Calculated properties

crystal & symmetry & functional & ⟨ε$_{2}$^inter⟩ (800–2500 nm) \\
\hline
tetragonal Fe$_{2}$CoAl & P4mm, #99 & r2SCAN & 39 \\